WSeTe (P6<sub>3</sub>mc), free-standing 2D crystal, 2-layer-thick film by HSE06@PBE -> theoretical band gap 1.32 eV
Ti3Sn (Cmcm) by r2SCAN+rVV10 -> theoretical band gap 0.00 eV